Within PBEsol ΔSCF on r²SCAN geometries, O-site S complexed with Hf-site Sc in m-HfO2 (charge -1, on the O site with 3 Hf at 2.04 to 2.14 Å, atom: Sc with 6 O at 2.04 to 2.58 Å and 1 S at 2.35 Å, part of the defect) (remark: such values missed their lab check, which had only other elements) is found to have a core-level Sc 2p binding-energy shift (relative to Sc on Hf's site at charge -1) of -0.48 eV.
Within r²SCAN on HSE06 geometries, Al-site Co in alpha-Al2O3 (charge -2, spin 1, about C3 symmetry, nucleus: O with 4 Al at 1.81 to 2.08 Å, 4.23 Å from the atom with the most spin, mean of 3 alike) (remark: the sign means little, as η is near 1) is found to have a quadrupole coupling eQVzz/h of ¹⁷O of 2.08 MHz.
Within r²SCAN with semicore states, an O atom (bonded to 2 In and 2 Zn at 1.96 to 2.23 Å) in indium zinc oxide (amorphous, 1 In per 2 Zn) (quenched sample no. 4, free of defects) (remark: such values missed their lab check; a learned potential made the glass) is found to have a quadrupole coupling C_Q of ¹⁷O of -2.37 MHz.
Within ωB97M-V with measured sublimation enthalpies and rev-vdW-DF2's formation energy of the solid, the reaction TiCl4(g) + 2 Si3H8(g) → TiSi2(s) + 2 SiCl2(g) + 4 H2(g) + 2 SiH4(g) (remark: this method missed its lab check) is found to have a reaction enthalpy at 298 K of 0.74 eV.
The etch step (*O)SiF2(CH3) + H2O(g) → *OH + SiF2(CH3)(OH)(g) (H2O breaking the last Si-O back bond) on hydroxylated α-cristobalite SiO2(101) (4.9 OH/nm², single silanols) (1.63 nm² slab model) was studied in RPBE//r²SCAN+rVV10 (remark: not checked against measurements), where its adsorption energy before reaction (negative if bound) equals -0.24 eV, its reaction energy (from the separated reactants to the separated products) equals 0.08 eV, its reaction energy (from the separated reactants to the adsorbed products, before desorption) equals -0.17 eV and its desorption energy of the gaseous product equals 0.25 eV.
the reaction Ni(acac)2(g) + 6 (CH3)2NNH2(g) → Ni(s) + 3 C2H2(g) + 12 HCN(g) + 4 CO(g) + 22 H2(g) (acac: acetylacetonate) was studied in ωB97M(2) with measured sublimation enthalpies (remark: the same calculation in ωB97M-V missed its lab check), where its reaction enthalpy at 298 K equals 23.04 eV.
wurtzite Al0.67Sc0.33N with Zn on 2.08% of the cation sites and Ti on 2.08% of the cation sites (stress-free, one quasi-random Al30Sc16TiZnN48 cell) was studied in HSE06 on r²SCAN+rVV10 geometries (remark: this method missed its lab check), where its calculated band gap (counting any defect levels) equals 4.04 eV.
Within r²SCAN+rVV10 + harmonic transition-state theory on rescaled rev-vdW-DF2 geometries and vibrations, outward B diffusion at stepped Rh(211) (1.4 B atoms/nm², from the lowest-energy site at a depth of 2.15–4.3 Å to the lowest-energy site within 2.15 Å below the surface) (remark: not checked against measurements; the slab may have a lower magnetic state) is found to have a log10 of the rate constant in s⁻¹ (200 °C) of -7.4, a log10 of the rate constant in s⁻¹ (300 °C) of -3.8 and a log10 of the rate constant in s⁻¹ (400 °C) of -1.2.
Within transition-state theory on RPBE//r²SCAN+rVV10, the reaction CH3* → CH2* + H* (decomposition of an adsorbed fragment; the group's H moves to a surface Si atom that is bonded to its site, and its C atom bonds to a surface Si atom that is bonded to its site) at neighbouring atoms of two dimers in one row (Si-CH3 and Si-H) on otherwise clean, 2×1-reconstructed silicon(001) (lateral cell size 2.36 nm²) (remark: r2SCAN+rVV10 missed its lab check on barriers; a state with two lone dangling bonds may have a lower, spin-polarized form) is found to have a log10 of the rate constant of crossing the barrier in s⁻¹ (400 °C) of -0.1, a log10 of the rate constant of crossing the barrier in s⁻¹ (600 °C) of 2.9, a log10 of the rate constant of crossing the barrier in s⁻¹ (800 °C) of 4.7 and a log10 of the rate constant of crossing the barrier in s⁻¹ (1000 °C) of 6.0.
Within ωB97M-V//ωB97X-D3(BJ), the gas-phase reaction MoH2Cp2 + Si(OCH3)(OSiH3)3 → MoH2(CH3O)Cp + Si(OSiH3)3(cyclo[CHCHCHCHCH]) (second reactant: a molecular model of a methoxy group; surface modeled: silica) is found to have a Eckart tunneling factor at the highest transition state (100 °C) of 1, a Eckart tunneling factor at the highest transition state (200 °C) of 1, a Eckart tunneling factor at the highest transition state (300 °C) of 1 and a Eckart tunneling factor at the highest transition state (400 °C) of 1.
Within ωB97M-V//ωB97X-D3(BJ), the gas-phase dissociation LaH(OiPr)2⁺ (rearranged) → LaH(OiPr) + OiPr⁺ (rearranged) (remark: not checked against measurements) is found to have a dissociation energy at 0 K of 3.72 eV.
An O atom (bonded to 1 Ga and 2 Zn; 2.60 Å from the defect) at interstitial H (charge +1; as a hydroxyl; nearest metals In at 2.5 Å, In at 2.7 Å, In at 2.8 Å, Zn at 2.9 Å and Zn at 3.1 Å) in amorphous In-Ga-Zn oxide (In:Ga:Zn = 2:1:3) was studied in r2SCAN (remark: such values missed their lab check; a learned potential made the glass), where its quadrupole coupling C_Q of ¹⁷O equals 4.22 MHz and its field-gradient asymmetry η equals 0.25.
Mg on Ga's site next to Zn on Ga's site in β-Ga2O3 (C2/m) (charge 0, spin 1, on the Ga site with 4 O at a mean 1.84 Å and the Ga site with 6 O at a mean 2.00 Å, about C1 symmetry, nucleus: O with 3 Ga at 1.86 to 2.00 Å, 2.49 Å from the atom with the most spin) was studied in HSE06 (remark: the ground state is unsure), where its isotropic ¹⁷O hyperfine coupling a equals -17.2 MHz, its axial ¹⁷O hyperfine coupling b (A∥ = a + 2b) equals -12.0 MHz, its quadrupole coupling eQVzz/h of ¹⁷O equals 3.29 MHz, its field-gradient asymmetry η equals 0.07, its net spin on the atom (in its Voronoi cell) equals 0.137 electrons and its net s spin on the atom (in its PAW sphere) equals 0.005 electrons.
The reaction SbH* → Sb* + H* (decomposition of an adsorbed fragment; the group's H moves to a surface Ge atom that is two bonds from its site) bridging the two atoms of one dimer (Ge and Ge) on otherwise uncovered germanium (001) surface with 2×1 periodicity (lateral cell area of 2.56 nm²) was studied in RPBE//r²SCAN+rVV10 (remark: not checked against measurements), where its reaction energy equals 0.18 eV.
Within r²SCAN with a full core hole, an O atom (neighbours Ga at 1.86 Å (which has 4 O), Zn at 1.99 Å (4 O), In at 2.04 Å (4 O)) in amorphous phase of In-Ga-Zn-O with 3:2:1 cation stoichiometry (sample 5, generated by quenching, no defect introduced, smeared by 1 eV, energy axis anchored to the peak position measured for ZnO) (remark: such values missed their lab check; a learned potential made the glass) is found to have an onset of the O K-edge absorption (where the cross-section reaches 0.25 Mb) of 531.16 eV, a centroid of the O K-edge absorption (over 528 to 548 eV) of 538.73 eV, a peak energy of the O K-edge absorption (1st of 4 peaks) of 534.9 eV, a peak energy of the O K-edge absorption (2nd of 4 peaks) of 538.0 eV, a peak energy of the O K-edge absorption (3rd of 4 peaks) of 544.3 eV and a peak energy of the O K-edge absorption (4th of 4 peaks) of 546.7 eV.
The bound O–vacancy pair, with the vacancy on the Si site, in VSi2 (P6222) (O adjacent to 1 Si and 2 V, including the cost of creating the Si vacancy, relative to gas-phase O2 and pure silicon) was studied in PBEsol on rescaled r²SCAN geometries (remark: not checked against measurements), where its solution energy (without zero-point energy) equals 0.67 eV and its solution energy (with zero-point energy from r2SCAN) equals 0.71 eV.
interstitial C at the coincidence interface of Al3Sc(111) with N-terminated wurtzite AlN(000-1) (most stable site, solute coverage 1 atom per 1.16 nm², 4:13 coincidence cell, 13.9° rotation, AlN strained 3.2% and 3.2%) was studied in r2SCAN (remark: an idealized interface, with no sites tried inside the AlN), where its shortest C-Al distance from the solute equals 2.00 Å, its shortest C-Sc distance from the solute equals 2.24 Å, its Bader charge of the C solute equals -3.16 e and its Voronoi volume of the C solute equals 10.5 Å³.
Within LAK on r²SCAN geometries, AlP (F-43m) with Sn on 3.12% of the Al sites (7.6×10²⁰ cm⁻³) (periodic array of neutral dopants, at the undoped r2SCAN lattice, no spin-orbit coupling) (remark: not checked against measurements) is found to have a Fermi level above the conduction band edge (undoped host with as many electrons in rigid bands) of 0.324 eV and a density of states at the Fermi level (undoped host with as many electrons in rigid bands) of 4.1e+21 per eV per cm³.
Within r²SCAN+rVV10, a single Mo atom adsorbed on Pt(111) at a biaxial strain of −3% (remark: functionals disagree on its spin) is found to have a distance to the nearest Pt atom (at the easiest hop's saddle) of 2.43 Å, a height above the clean surface's outermost atom (at the easiest hop's saddle) of 1.91 Å, a Bader charge (at the easiest hop's saddle) of 0.96 e and a magnitude of its Hirshfeld spin moment (at the easiest hop's saddle) of 2.49 μB.
the reaction Al(acac)I* → Al(acac)* + I* on Al-terminated Ni2Al3(10-11) (acac: acetylacetonate) was studied in rev-vdW-DF2 (remark: the saddle is mainly another motion than the bond's breaking), where its Al-I distance in the transition state (breaking bond) equals 2.65 Å, its magnitude of the transition state's imaginary frequency (rigid slab) equals 15 cm-1, its net Bader charge on the adsorbate in the transition state equals -1.95 e and its zero-point correction to the forward barrier equals 0.02 eV.
An O atom (bonded to 1 In, 1 Ga and 1 Zn; 3.38 Å from the defect) at an O vacancy holding one H (charge -1; as H on metal; the missing O was bonded to 2 In and 1 Ga; nearest metals In at 2.0 Å, Ga at 2.2 Å, In at 2.3 Å, In at 3.4 Å and Ga at 3.6 Å) in amorphous phase of In-Ga-Zn-O with 3:1:1 cation stoichiometry was studied in r2SCAN (remark: not checked against measurements; a learned potential made the glass; metals trap two of the electrons, and in HSE06 such forms are almost never as stable as charge +1; without the cell's charged background, about 0.2 eV higher per unit of positive charge; with the core hole its sign may differ), where its initial-state O 1s binding-energy shift (relative to its element's mean in the defect-free film) equals 0.02 eV and its initial-state O 1s binding-energy shift (relative to the same atom without the defect) equals 0.00 eV.
the attack of HF(aq) that breaks the Si–N bond of Si(OH)3-NHSiH3 (a cluster representing silicon nitride) (1 M etchant, no further explicit water, associative path) was studied in r²SCAN-D4/SMD//B3LYP-D4 (remark: this method missed its lab check), where its Gibbs energy of the reactant complex relative to the separated reactants (25 °C) equals 1.4 kJ/mol, its Gibbs energy of the first transition state relative to the separated reactants (Si-F forms and H transfer, 25 °C) equals 44.7 kJ/mol, its Gibbs energy of the intermediate relative to the separated reactants (adduct, 25 °C) equals -45.6 kJ/mol, its Gibbs energy of the second transition state relative to the separated reactants (Si-N breaks, 25 °C) equals -35.4 kJ/mol and its Gibbs energy of the product complex relative to the separated reactants (25 °C) equals -68.5 kJ/mol.
Cu(cyclo[CH2CH2CHCHCH2CHCHCH])(hfac) adsorbed on Al/Cu-terminated θ-CuAl2(101) (hfac: hexafluoroacetylacetonate) was studied in rev-vdW-DF2 (remark: this method missed its lab check; a bond is so stretched that an adsorbate may be little more than its pieces), where its formation energy (against Cu(s), CH4(g), H2O(g), HF(g) and H2(g)) equals 15.88 eV.
Within HSE06, a Ga atom (bonded to 4 O at 1.81 to 1.95 Å; 2.4 Å from the defect's centre; 4.0 Å into the β-Ga2O3 from the interface) at interstitial H (charge +1; 4.0 Å into the β-Ga2O3 from the interface) in a stack of amorphous Al2O3 on β-Ga2O3(-201) (remark: one small model of the interface; the glass has partly ordered) is found to have an intrinsic-atomic-orbital (IAO) charge of Ga (ground state) of 1.16 e.